defect chalcopyrite CoGa2S4: theory against experiment

Lattice constant a: experiment: 5.254 Å (α) | calculated: r²SCAN 5.274 Å
Lattice constant c: experiment: 10.393 Å (α) | calculated: r²SCAN 10.4 Å